Computed values

| Crystal | Symmetry | System | Functional | Remark | m$_e$* [m_0] |
|---|---|---|---|---|---|
| theta-Al$_2$O$_3$ | - | uniaxially strained by +1.5% along [010] | PBEsol | - | 0.36 |
| spinel Mg$_2$GeO$_4$ | - | - | PBE | - | 0.33 |
| Cs$_2$AgGaCl$_6$ | P-3m1 | +2.4% axial strain along [0001] at fixed cross-section | PBE | - | 0.73 |
| NaLaTi$_2$O$_6$ | I-42m | - | PBE | doubtful | 0.80 |